First-principles data

formula	space group	functional	remark	bulk modulus B [GPa]
AlVRe2	F-43m	PET-OMAD-S (machine-learned potential)	-	257
K2TaNbO6	P4/mmm	MACE-MPA-0 (machine-learned potential)	-	167
In3Al2P4As	R3m	PET-OMat-S (machine-learned potential)	-	64
Si4GeC3	P-43m	GGA-PBEsol	-	162
Al3N2P	Imm2	GGA-PBE	-	139
HfSn2SiO8	Pmmm	MACE-MPA-0 (machine-learned potential)	-	201
MgAg3	Imm2	EAM (force field)	doubtful: it relaxed to a cell whose proportions differ from the given one's by over 8%	87
Li4SSe	R-3m	PET-OMat-S (machine-learned potential)	-	38